Relaxed structures from a DFT study of Mg on Al's site at the Al core of the 30° Shockley partial in AlAs (F-43m)

They can include metastable forms and reference structures, such as a clean host or a free molecule. Learned potentials proposed many of the starting structures, and made any amorphous part.

The defect in the dipole's cell (Al287As288Mg, charge -1), relaxed in r2SCAN:
576
Lattice="21.4726 -19.6914 0.9582 20.3661 19.6914 -0.876 0 0 16.0645" pbc="T T T"
As 12.515 9.421 -0.377
Al 14.85 10.233 -0.254
Al 28.768 10.234 -0.315
As 17.217 6.145 -0.205
As 24.185 6.132 -0.177
Al 26.498 6.945 -0.233
Al 19.542 6.954 -0.174
As 19.514 9.411 -0.187
As 26.463 9.402 -0.236
Al 21.835 10.224 -0.182
As 14.878 12.695 -0.228
Al 17.21 13.512 -0.153
Al 24.149 13.499 -0.177
Al 17.285 3.69 -0.139
Al 24.256 3.675 -0.121
As 21.835 12.683 -0.146
As 17.277 15.971 -0.063
As 24.172 15.957 -0.1
Al 15.24 0.416 0.038
Al 22.067 0.401 0.027
Al 19.609 16.808 -0.041
As 12.994 -0.461 0.126
Al 26.914 -2.848 0.223
Al 13.019 -2.926 0.28
As 29.339 -6.953 0.382
As 31.691 -3.599 0.369
Al 10.746 -6.311 0.464
Al 31.664 -6.084 0.473
As 10.78 -3.898 0.47
As 8.402 -7.015 0.592
Al 6.104 -2.9 0.711
Al 34.044 -2.821 0.828
As 6.152 -0.428 0.85
Al 3.913 0.446 0.958
As 41.282 -0.422 1.065
Al 38.981 0.414 1.13
As 34.211 -0.379 1.229
As 4.237 2.885 1.208
Al 6.595 3.692 1.274
As 6.653 6.15 1.373
Al 34.543 3.748 1.476
As 34.58 6.196 1.513
As 32.235 3.018 1.634
Al 8.996 6.94 1.554
Al 11.345 10.268 1.608
As 11.441 2.82 1.665
As 13.707 6.141 1.708
Al 29.954 7.007 1.657
As 29.935 9.453 1.676
As 9.599 -0.615 1.756
Al 13.763 3.682 1.784
Al 27.724 3.682 1.827
As 20.706 6.135 1.842
As 27.661 6.144 1.769
Al 23.025 6.947 1.831
Al 16.038 6.958 1.789
As 16.024 9.417 1.766
As 22.992 9.405 1.821
Al 18.351 10.231 1.82
Al 25.307 10.217 1.781
As 25.3 12.673 1.813
As 30.08 -0.43 1.917
As 18.456 2.866 1.892
As 25.419 2.861 1.892
Al 20.776 3.678 1.902
As 18.366 12.691 1.856
Al 20.688 13.511 1.873
Al 23.06 16.805 1.936
As 23.254 -0.416 2.038
Al 25.561 0.403 2.002
As 20.741 15.97 1.96
As 16.305 -0.415 2.101
Al 11.788 0.405 2.053
Al 18.608 0.413 2.054
As 18.763 -16.817 2.208
Al 21.077 -15.972 2.17
As 21.149 -13.519 2.241
Al 21.149 -6.125 2.231
As 21.069 -3.665 2.194
Al 16.443 -2.874 2.209
Al 23.394 -2.874 2.179
Al 16.524 -12.689 2.306
Al 23.483 -12.697 2.281
As 16.504 -10.235 2.347
Al 18.825 -9.439 2.27
Al 25.819 -9.447 2.349
As 18.83 -6.969 2.268
As 25.807 -6.976 2.289
Al 14.186 -6.17 2.35
As 14.142 -3.708 2.308
As 28.099 -3.69 2.271
Al 30.419 -2.833 2.306
Al 32.212 0.667 2.304
As 23.544 -10.279 2.359
Al 28.128 -6.153 2.365
Al 9.566 -3.016 2.396
As 30.498 -10.275 2.467
Al 11.892 -9.454 2.464
As 11.881 -7.004 2.496
As 32.84 -6.945 2.513
Al 7.242 -6.208 2.612
Al 35.182 -6.157 2.728
As 7.256 -3.757 2.667
Al 7.503 0.416 2.736
As 35.241 -3.697 2.816
Al 37.594 -2.883 2.911
As 2.845 -0.424 2.975
Al 0.552 0.423 3.034
As 37.82 -0.429 3.116
Al 35.518 0.375 3.216
As 7.821 2.825 3.266
As 35.667 2.857 3.444
Al 33.43 6.994 3.541
Al 10.188 3.594 3.606
As 10.183 6.077 3.59
As 12.516 9.419 3.64
Al 31.142 3.821 3.675
As 31.099 6.255 3.663
Al 12.511 6.943 3.694
Al 28.778 10.244 3.699
As 14.943 2.858 3.832
As 28.886 2.857 3.824
As 17.211 6.137 3.812
As 24.19 6.136 3.837
Al 19.538 6.95 3.844
Al 26.502 6.956 3.781
As 19.516 9.41 3.828
As 26.469 9.414 3.779
Al 14.849 10.237 3.763
Al 21.837 10.227 3.834
As 14.87 12.702 3.791
Al 24.165 13.508 3.838
As 21.946 2.861 3.919
Al 17.275 3.678 3.882
Al 24.255 3.677 3.893
As 21.847 12.688 3.869
Al 17.202 13.514 3.866
As 24.22 15.972 3.913
As 26.686 -0.424 4.044
Al 22.092 0.404 4.034
Al 28.99 0.378 3.962
As 17.259 15.973 3.962
Al 19.59 16.806 3.979
As 19.789 -0.406 4.059
Al 15.085 0.409 4.076
As 22.225 -16.811 4.171
Al 17.603 -15.989 4.229
Al 24.56 -15.994 4.192
As 17.607 -3.696 4.215
As 24.572 -3.701 4.21
Al 19.91 -2.86 4.187
Al 26.892 -2.874 4.244
As 12.747 -0.429 4.19
As 17.671 -13.526 4.298
As 24.639 -13.549 4.281
Al 19.99 -12.698 4.255
Al 26.961 -12.707 4.335
As 20.005 -10.239 4.283
Al 22.346 -9.444 4.289
As 15.355 -6.974 4.344
As 22.302 -6.973 4.258
Al 17.67 -6.158 4.27
Al 24.625 -6.164 4.282
Al 12.96 -2.884 4.3
As 13.056 -10.255 4.447
As 27.023 -10.244 4.36
Al 15.361 -9.43 4.359
As 29.347 -6.947 4.397
As 31.708 -3.588 4.382
Al 29.344 -9.425 4.461
Al 10.691 -6.151 4.488
Al 31.673 -6.077 4.487
As 10.646 -3.658 4.5
As 8.395 -6.994 4.608
Al 6.177 -2.902 4.721
Al 34.084 -2.849 4.83
As 6.442 -0.438 4.816
Al 4.1 0.406 4.947
Al 32.282 0.666 4.891
As 41.215 -0.423 5.095
Al 38.919 0.418 5.166
As 4.276 2.856 5.223
As 34.423 -0.442 5.261
Al 6.618 3.675 5.274
As 6.67 6.137 5.38
Al 34.57 3.755 5.477
As 34.594 6.204 5.53
Al 9.008 6.936 5.565
Al 11.354 10.27 5.626
As 11.398 2.79 5.705
As 32.281 2.998 5.654
As 13.696 6.123 5.728
Al 29.947 7.014 5.687
As 29.929 9.459 5.698
Al 13.74 3.657 5.809
Al 27.712 3.683 5.816
As 27.655 6.145 5.782
Al 16.031 6.949 5.805
Al 23.025 6.945 5.846
As 16.022 9.41 5.778
As 22.99 9.403 5.837
Al 18.35 10.227 5.834
Al 25.305 10.212 5.798
As 25.294 12.667 5.835
As 18.46 2.868 5.907
As 25.41 2.857 5.905
Al 20.779 3.677 5.918
As 20.708 6.135 5.857
As 18.368 12.687 5.868
Al 20.69 13.509 5.884
Al 23.065 16.806 5.937
As 30.275 -0.365 5.96
Al 18.62 0.414 6.041
Al 25.526 0.398 6.033
As 20.746 15.969 5.965
As 16.324 -0.421 6.054
As 23.229 -0.427 6.065
As 18.748 -16.813 6.225
Al 21.068 -15.979 6.187
As 21.073 -3.694 6.203
Al 16.44 -2.879 6.209
Al 23.39 -2.883 6.2
As 21.142 -13.521 6.262
Al 16.536 -12.685 6.322
Al 23.469 -12.7 6.273
As 23.494 -10.241 6.315
Al 18.853 -9.425 6.297
Al 25.823 -9.43 6.344
As 18.822 -6.964 6.289
As 25.818 -6.964 6.31
Al 21.143 -6.156 6.261
As 14.14 -3.714 6.286
As 28.121 -3.671 6.282
Al 30.448 -2.797 6.318
Al 11.658 0.391 6.271
As 16.532 -10.23 6.354
As 11.882 -7.009 6.444
Al 14.188 -6.173 6.35
Al 28.147 -6.138 6.38
As 30.512 -10.279 6.488
Al 11.887 -9.457 6.451
As 32.839 -6.943 6.53
Al 7.236 -6.22 6.64
Al 9.538 -3.013 6.633
As 7.233 -3.774 6.722
Al 35.18 -6.154 6.755
As 35.228 -3.693 6.858
Al 37.579 -2.874 6.939
As 2.871 -0.422 6.92
Al 0.574 0.422 7.002
Al 7.37 0.439 6.959
As 37.77 -0.417 7.175
As 9.542 -0.608 7.256
Al 35.469 0.437 7.304
As 7.786 2.856 7.305
As 35.666 2.895 7.473
Al 10.168 3.611 7.637
As 10.18 6.088 7.61
Al 33.427 7.004 7.554
Al 31.121 3.759 7.665
As 31.111 6.211 7.667
Al 12.511 6.946 7.71
As 12.524 9.421 7.655
Al 28.763 10.234 7.718
As 14.965 2.861 7.845
As 28.853 2.882 7.829
As 17.216 6.147 7.827
Al 26.496 6.943 7.8
As 19.514 9.412 7.845
As 26.46 9.4 7.797
Al 14.857 10.234 7.778
Al 21.834 10.224 7.85
As 14.88 12.696 7.804
Al 29.026 0.431 7.912
As 21.943 2.854 7.938
Al 17.284 3.693 7.894
Al 24.255 3.672 7.912
As 24.183 6.13 7.855
Al 19.541 6.954 7.859
As 21.835 12.683 7.886
Al 17.211 13.513 7.879
Al 24.149 13.497 7.856
As 24.172 15.955 7.933
As 26.725 -0.415 8.031
As 17.277 15.972 7.969
Al 19.609 16.809 7.992
As 19.755 -0.416 8.078
Al 15.238 0.417 8.07
Al 22.066 0.396 8.059
As 22.232 -16.811 8.179
Al 24.565 -15.987 8.186
As 17.589 -3.692 8.232
As 24.581 -3.695 8.226
Al 19.902 -2.875 8.197
As 12.993 -0.46 8.158
Al 17.611 -15.983 8.255
As 17.674 -13.521 8.319
As 24.635 -13.53 8.274
Al 19.992 -12.7 8.282
Al 26.969 -12.719 8.34
As 20.004 -10.24 8.308
Al 22.329 -9.429 8.306
As 22.308 -6.966 8.282
Al 17.656 -6.153 8.296
Al 24.634 -6.157 8.305
Al 13.016 -2.924 8.313
Al 26.904 -2.868 8.255
As 27.003 -10.252 8.361
Al 15.367 -9.426 8.369
As 15.339 -6.967 8.362
As 29.342 -6.953 8.415
As 31.691 -3.598 8.402
As 13.047 -10.231 8.458
Al 29.334 -9.43 8.467
Al 10.744 -6.31 8.497
Al 31.669 -6.083 8.506
As 10.778 -3.898 8.503
As 8.4 -7.015 8.625
Al 6.105 -2.904 8.743
Al 34.045 -2.818 8.859
As 6.155 -0.433 8.882
Al 3.915 0.438 8.988
As 41.282 -0.421 9.098
Al 38.981 0.416 9.163
As 4.244 2.875 9.236
As 34.213 -0.375 9.258
Al 6.599 3.686 9.304
As 6.661 6.145 9.405
Al 34.546 3.751 9.509
As 34.586 6.2 9.544
Al 9.003 6.937 9.585
Al 11.355 10.268 9.639
As 11.442 2.82 9.699
As 32.238 3.02 9.666
As 13.708 6.141 9.742
Al 29.952 7.005 9.688
As 29.931 9.452 9.706
As 9.599 -0.615 9.789
Al 13.764 3.682 9.817
As 27.66 6.141 9.8
Al 16.039 6.959 9.823
As 16.025 9.418 9.8
Al 25.306 10.217 9.814
As 25.299 12.673 9.847
As 30.08 -0.43 9.95
As 18.455 2.867 9.922
As 25.418 2.856 9.924
Al 20.775 3.677 9.934
Al 27.722 3.679 9.858
As 20.706 6.135 9.874
Al 23.024 6.947 9.863
As 22.991 9.405 9.854
Al 18.352 10.232 9.853
As 18.366 12.691 9.889
Al 20.689 13.511 9.905
Al 25.559 0.398 10.035
As 20.741 15.97 9.992
Al 23.061 16.805 9.969
As 16.303 -0.415 10.133
As 23.252 -0.424 10.069
Al 11.788 0.405 10.087
Al 18.606 0.414 10.083
As 18.763 -16.814 10.241
Al 21.079 -15.981 10.204
As 21.077 -3.693 10.212
Al 16.439 -2.874 10.242
Al 23.395 -2.881 10.217
As 21.146 -13.524 10.282
Al 16.531 -12.688 10.342
Al 23.473 -12.707 10.289
As 23.493 -10.248 10.3
Al 18.852 -9.426 10.328
As 18.823 -6.965 10.302
As 25.809 -6.974 10.331
Al 21.144 -6.155 10.291
As 14.138 -3.706 10.34
As 28.095 -3.692 10.304
Al 30.417 -2.833 10.338
Al 32.213 0.668 10.333
As 16.531 -10.233 10.365
Al 25.821 -9.437 10.359
Al 14.183 -6.167 10.383
Al 28.136 -6.152 10.4
Al 9.566 -3.016 10.429
As 30.511 -10.277 10.495
Al 11.887 -9.453 10.492
As 11.879 -7.004 10.528
As 32.842 -6.944 10.545
Al 7.241 -6.208 10.645
As 7.255 -3.757 10.701
Al 35.184 -6.156 10.76
As 35.242 -3.696 10.847
Al 7.503 0.416 10.77
Al 37.595 -2.882 10.943
As 2.845 -0.424 11.008
As 37.82 -0.429 11.147
Al 0.552 0.423 11.067
Al 35.518 0.375 11.248
As 7.82 2.824 11.3
As 35.666 2.857 11.477
Al 10.188 3.594 11.639
As 10.183 6.077 11.625
Al 33.429 6.994 11.572
Al 31.141 3.822 11.706
As 31.098 6.255 11.692
Al 12.511 6.943 11.727
As 12.516 9.419 11.674
Al 28.777 10.244 11.73
As 17.211 6.136 11.845
Al 26.502 6.956 11.812
As 26.469 9.414 11.811
Al 14.849 10.237 11.796
As 14.87 12.702 11.823
As 14.943 2.858 11.865
As 28.886 2.857 11.855
Al 17.275 3.678 11.914
Al 24.255 3.677 11.924
As 24.19 6.136 11.869
Al 19.538 6.95 11.876
As 19.516 9.41 11.862
Al 21.837 10.227 11.867
As 21.847 12.689 11.901
Al 17.202 13.514 11.899
Al 24.165 13.509 11.871
As 24.219 15.973 11.947
Al 28.99 0.378 11.995
As 21.947 2.86 11.95
As 17.259 15.973 11.994
Al 19.59 16.806 12.012
As 19.79 -0.408 12.081
As 26.686 -0.424 12.077
Al 15.085 0.409 12.109
Al 22.093 0.404 12.066
As 22.225 -16.811 12.206
Al 24.56 -15.993 12.206
As 17.607 -3.697 12.244
As 24.572 -3.7 12.247
Al 19.91 -2.862 12.206
As 12.747 -0.429 12.223
Al 17.603 -15.99 12.266
As 17.671 -13.526 12.335
As 24.638 -13.547 12.287
Al 19.99 -12.699 12.304
As 20.005 -10.239 12.332
Al 22.346 -9.443 12.32
As 22.302 -6.972 12.306
Al 17.67 -6.159 12.319
Al 24.625 -6.163 12.331
Al 12.96 -2.884 12.334
Al 26.892 -2.874 12.28
Al 26.961 -12.706 12.359
As 27.024 -10.243 12.367
Al 15.36 -9.431 12.377
As 15.354 -6.975 12.373
As 29.346 -6.946 12.432
As 31.707 -3.588 12.413
As 13.055 -10.255 12.468
Al 29.344 -9.424 12.476
Al 10.691 -6.15 12.521
Al 31.672 -6.077 12.519
As 10.646 -3.658 12.533
As 8.395 -6.994 12.64
Al 6.176 -2.898 12.755
As 6.439 -0.434 12.849
Al 34.083 -2.851 12.861
Al 32.282 0.666 12.922
Al 4.097 0.415 12.978
As 41.216 -0.423 13.128
Al 38.919 0.416 13.199
As 4.268 2.868 13.25
As 34.422 -0.444 13.291
Al 6.612 3.681 13.305
As 6.662 6.143 13.411
Al 34.567 3.753 13.509
As 34.588 6.201 13.561
Al 9 6.939 13.595
As 11.396 2.791 13.739
As 32.278 2.998 13.685
Al 29.948 7.015 13.718
As 29.932 9.459 13.727
Al 11.345 10.269 13.657
Al 13.74 3.657 13.843
Al 27.714 3.686 13.847
As 13.695 6.123 13.762
As 27.657 6.147 13.813
Al 16.03 6.948 13.838
As 16.02 9.41 13.812
Al 25.306 10.213 13.831
As 18.462 2.865 13.937
As 25.411 2.862 13.937
Al 20.78 3.677 13.949
As 20.708 6.135 13.889
Al 23.026 6.946 13.878
As 22.991 9.403 13.87
Al 18.349 10.227 13.867
As 18.367 12.687 13.901
As 25.294 12.668 13.868
Al 20.69 13.51 13.917
As 30.276 -0.364 13.992
As 20.747 15.97 13.997
Al 23.065 16.81 13.97
As 16.326 -0.422 14.086
As 23.231 -0.419 14.097
Al 18.622 0.411 14.069
Al 25.529 0.404 14.066
Al 21.066 -15.971 14.222
As 21.067 -3.668 14.221
Al 16.444 -2.88 14.242
Al 23.391 -2.875 14.237
As 18.747 -16.816 14.259
As 21.144 -13.518 14.304
Al 23.477 -12.689 14.283
As 23.54 -10.271 14.258
As 18.828 -6.968 14.323
Al 21.147 -6.125 14.317
As 14.143 -3.716 14.318
As 28.123 -3.668 14.316
Al 30.448 -2.796 14.349
Al 11.658 0.391 14.305
Al 16.53 -12.686 14.359
As 16.505 -10.231 14.372
Al 18.827 -9.437 14.355
Al 25.816 -9.44 14.352
As 25.815 -6.966 14.351
Al 14.19 -6.175 14.383
Al 28.138 -6.138 14.414
As 30.5 -10.276 14.515
Al 11.891 -9.457 14.479
As 11.883 -7.01 14.475
As 32.837 -6.943 14.563
Al 7.236 -6.219 14.673
Al 9.538 -3.012 14.666
Al 35.178 -6.155 14.787
As 7.233 -3.772 14.755
As 35.227 -3.695 14.89
Al 37.578 -2.876 14.971
As 2.872 -0.416 14.952
Al 0.574 0.427 15.035
Al 7.369 0.443 14.992
As 37.768 -0.419 15.207
As 9.54 -0.606 15.288
Al 35.464 0.429 15.337
As 7.78 2.861 15.337
As 35.656 2.883 15.506
As 10.173 6.091 15.642
Al 33.426 7.004 15.587
Al 10.164 3.614 15.669
Al 31.123 3.762 15.698
As 31.11 6.212 15.699
Al 12.506 6.947 15.742
Al 29.032 0.44 15.945
As 14.966 2.86 15.877
As 28.855 2.889 15.861
As 21.944 2.858 15.97
As 19.756 -0.409 16.111
As 26.733 -0.399 16.063
As 22.23 -16.809 16.212
Al 24.56 -15.972 16.219
Al 19.904 -2.867 16.23
Al 17.598 -15.998 16.288
As 24.624 -13.519 16.307
Al 19.957 -12.693 16.315
As 19.914 -10.275 16.343
Mg 22.326 -9.426 16.342
As 22.308 -6.869 16.31
Al 17.662 -6.156 16.328
Al 24.614 -6.126 16.336
As 17.592 -3.692 16.264
As 24.6 -3.665 16.259
As 17.653 -13.548 16.352
Al 26.956 -12.71 16.372
As 26.991 -10.245 16.392
Al 15.362 -9.429 16.401
As 15.341 -6.968 16.394
As 13.043 -10.232 16.49
Al 29.319 -9.431 16.498
